Calculated properties

r2SCAN+U predicts that WScO4 (Cmmm) has a largest atomic moment of 0.45 μB, a magnetisation of 0.00 T and a lead of parallel spins over the best other order of -2 meV per magnetic atom. r²SCAN predicts that AlMnB4 (Pbam) has a largest atomic moment of 1.93 μB, a magnetisation of 0.00 T, a size of the spin polarisation at Fermi level of 0.00 % and a lead of parallel spins over the best other order of -19.7 meV per magnetic atom.